Simulation summary

With r²SCAN+rVV10, we obtain for the band of the umbrella of CH3 bonded to C (mixed with the wag of CH2 bonded to C and N; 3 modes per cell) at the reacting site after the step O-H* + Hf(NEtMe)4 → O-Hf(NEtMe)3* + HNEtMe on fully passivated Si(100)-2×1 with one OH on each dimer atom along one side of the row and one H on each along the other (1.2 nm² per periodic cell) (remark: not checked against measurements; this method's intensities are noisy on Si and Ge, and weak ones by twofold or more; the product may have lower forms) an IR intensity per cell with the field normal to the surface of 6.5 km/mol.

With rev-vdW-DF2, we obtain for the band of the bend of OH bonded to Hf and Si (one mode per cell) at the reacting site before the step O-HfCl3* + N2H4 → O-HfCl2(NHNH2)* + HCl (earlier: HfCl4 binds at O-H and loses Cl as HCl) on α-cristobalite SiO2(101) surface with 4.9 single silanol groups per nm² (1.6 nm² per periodic cell) (remark: not checked against measurements) an IR intensity per cell with the field normal to the surface of 110 km/mol.